First-principles data

crystal & symmetry & theory & remark & energy of mixing ΔE_mix (reference states: Ni3AuC and Ni3AgC, both in space group Pm-3m) [meV/atom] \\
\hline
AuAg2Ni9C3 & No. 164 & r²SCAN & doubtful & -0.765 \\